compound & space group & case & functional & remark & result \\
\hline
cubic C3GeSi4 & P-43m & neutral Si_Ge, 32-atom simulation cell & r2SCAN+D3(BJ) & doubtful & density of states within about 0.4 eV of the Fermi level 0.080 states/eV per atom \\
rhombohedral C2Mo3P & R32 & neutral V_C, 24-atom simulation cell & GGA-PBE & - & density of states within about 0.4 eV of the Fermi level 0.465 states/eV per atom \\
NbWTi2O8 & Immm & - & GGA-PBEsol & - & density of states within about 0.4 eV of the Fermi level 0.510 states/eV per atom \\
tetragonal N3Ti2Zr & I4/mmm & neutral V_N (next to 5 Ti and 1 Zr), 30-atom simulation cell & r2SCAN+SOC & - & density of states within about 0.4 eV of the Fermi level 0.426 states/eV per atom \\
monoclinic N4NbTa3 & Pm & Zr_Ta (site 1 of 3), x_Zr = 8.33% & GGA-PBE & - & density of states within about 0.4 eV of the Fermi level 0.316 states/eV per atom \\
Pt4Si3Ge & Pm & - & GGA-PBE & - & density of states within about 0.4 eV of the Fermi level 0.246 states/eV per atom \\
trigonal C2SiV & P3m1 & - & GGA-PBE & - & density of states within about 0.4 eV of the Fermi level 0.518 states/eV per atom; spin polarisation near the Fermi level 13.59 %; largest spin moment on one atom 0.510 μB \\
Co2P & P-62m & - & LDA (VWN) & - & density of states within about 0.4 eV of the Fermi level 1.048 states/eV per atom; spin polarisation near the Fermi level -49.58 %; largest spin moment on one atom 0.725 μB \\
rhombohedral MgNi4S8 & R-3m & - & r²SCAN & doubtful & density of states within about 0.4 eV of the Fermi level 0.484 states/eV per atom \\
monoclinic MoSi8W3 & P2/m & In_Si (site 1 of 4), x_In = 6.25% & GGA-PBEsol & doubtful & density of states within about 0.4 eV of the Fermi level 0.187 states/eV per atom \\
orthorhombic CuSe2 & Pnnm & Ag_Cu, 1-in-8 replacement & GGA-PBEsol & - & density of states within about 0.4 eV of the Fermi level 0.450 states/eV per atom \\
Zr2TiN3 & P-3m1 & Hf substituting for Zr, 1 in 8 & GGA-PBE & - & density of states within about 0.4 eV of the Fermi level 0.341 states/eV per atom \\
AgCuAl & P3m1 & - & PBE+rVV10L & doubtful: the k-mesh, or the interpolation on it, may be too coarse & density of states within about 0.4 eV of the Fermi level 0.297 states/eV per atom \\
ZrWS4 & Pc & Sb substituting for S (next to 5 S, 2 W and 2 Zr), 12.5% Sb & r²SCAN & - & density of states within about 0.4 eV of the Fermi level 0.460 states/eV per atom \\
orthorhombic GeNi2SiSr2 & Pmm2 & Ga_Ge, 1-in-4 replacement & r²SCAN & - & density of states within about 0.4 eV of the Fermi level 0.768 states/eV per atom \\
hexagonal TaTe4W & P-6m2 & neutral V_Te (next to 3 W), 24-atom simulation cell & rev-vdW-DF2 & - & density of states within about 0.4 eV of the Fermi level 0.520 states/eV per atom \\